First-principles data

DFT-r2SCAN gives Ba2Pt4AuGe3 in P-4m2, tetragonal an abs. cross section per particle volume (small sphere in water, 400–700 nm) of 22 μm²/μm³ and an abs. cross section per particle volume (small sphere in water, 700–1350 nm) of 7.2 μm²/μm³.
DFT-r2SCAN gives Ba2Pd3Ga2 in C2/m, monoclinic an abs. cross section per particle volume (small sphere in water, 400–700 nm) of 21 μm²/μm³ and an abs. cross section per particle volume (small sphere in water, 700–1350 nm) of 6.9 μm²/μm³.
DFT-r2SCAN gives Ba3Rh4Si16 in I4/mmm, tetragonal an abs. cross section per particle volume (small sphere in water, 400–700 nm) of 16 μm²/μm³ and an abs. cross section per particle volume (small sphere in water, 700–1350 nm) of 6.0 μm²/μm³.
DFT-r2SCAN predicts that YIr2Al2 in I4/mmm, tetragonal has an abs. cross section per particle volume (small sphere in water, 400–700 nm) of 16 μm²/μm³ and an abs. cross section per particle volume (small sphere in water, 700–1350 nm) of 5.3 μm²/μm³.
DFT-r2SCAN gives Pd8Sn2B in Immm, orthorhombic an abs. cross section per particle volume (small sphere in water, 400–700 nm) of 21 μm²/μm³ and an abs. cross section per particle volume (small sphere in water, 700–1350 nm) of 5.3 μm²/μm³.
DFT-r2SCAN gives YPdGa5 in P4/mmm, tetragonal an abs. cross section per particle volume (small sphere in water, 400–700 nm) of 13 μm²/μm³ and an abs. cross section per particle volume (small sphere in water, 700–1350 nm) of 4.6 μm²/μm³.
DFT-r2SCAN predicts that LaInSn2 in P4/mmm, tetragonal has an abs. cross section per particle volume (small sphere in water, 400–700 nm) of 15 μm²/μm³ and an abs. cross section per particle volume (small sphere in water, 700–1350 nm) of 2.7 μm²/μm³.
DFT-r2SCAN gives HfNb6Sn6 in P6/mmm an abs. cross section per particle volume (small sphere in water, 400–700 nm) of 13 μm²/μm³ and an abs. cross section per particle volume (small sphere in water, 700–1350 nm) of 4.5 μm²/μm³.
DFT-r2SCAN predicts that BaTaS3 in Pm-3m, cubic has an abs. cross section per particle volume (small sphere in water, 400–700 nm) of 5.5 μm²/μm³ and an abs. cross section per particle volume (small sphere in water, 700–1350 nm) of 22 μm²/μm³.
DFT-r2SCAN predicts that ErPtSi in Pnma, orthorhombic has an abs. cross section per particle volume (small sphere in water, 400–700 nm) of 17 μm²/μm³ and an abs. cross section per particle volume (small sphere in water, 700–1350 nm) of 7.9 μm²/μm³.
DFT-r2SCAN predicts that Cu3Au2 in Immm, orthorhombic has an abs. cross section per particle volume (small sphere in water, 400–700 nm) of 28 μm²/μm³ and an abs. cross section per particle volume (small sphere in water, 700–1350 nm) of 2.1 μm²/μm³.
DFT-r2SCAN gives CaPtAl5 in P4/mmm, tetragonal an abs. cross section per particle volume (small sphere in water, 400–700 nm) of 16 μm²/μm³ and an abs. cross section per particle volume (small sphere in water, 700–1350 nm) of 5.1 μm²/μm³.